rev-vdW-DF2 predicts that tin dibromide (SnBr2) (P-3m1, trigonal) has an elastic tensor component C33 of 18.92 GPa, an elastic tensor component C44 of 7.37 GPa and a Poisson's ratio (Voigt–Reuss–Hill average) of 0.297.
r²SCAN gives MoCr7 (I4/mmm) (at 6 GPa) an elastic tensor component C33 of 553.7 GPa, an elastic tensor component C44 of 110.4 GPa, a Poisson's ratio (Voigt–Reuss–Hill average) of 0.300, a longitudinal acoustic velocity (polycrystalline average) of 7.672 km s⁻¹, a shear sound speed (polycrystalline) of 4.103 km s⁻¹ and a Debye temperature from elastic constants of 601.5 K.